Calculated properties

Within PBE+rVV10L, AgSn2 [Fm-3m] is found to have a density of states within about 0.4 eV of the Fermi energy of 0.489 states/eV per atom. Within GGA-PBEsol, the Co_Fe defect in L12 Fe3Pt (Co doping level: 4.17%) is found to have a density of states within about 0.4 eV of the Fermi energy of 1.101 states/eV per atom, a spin polarization near the Fermi level of -45.77 %, a total spin moment per cell of 66.22 Bohr magnetons and a maximum local spin moment of 2.756 Bohr magnetons. The B_C defect (site 1 of 4) in Nb2CN [Pm] (B doping level: 25%) was studied in optB88-vdW, where its density of states within about 0.4 eV of the Fermi energy equals 0.356 states/eV per atom. Within GGA-PBE, Zn substituting for Ni (site 3 of 3) in CuNiS2 [P3m1] (1 in 9) is found to have a density of states within about 0.4 eV of the Fermi energy of 0.494 states/eV per atom.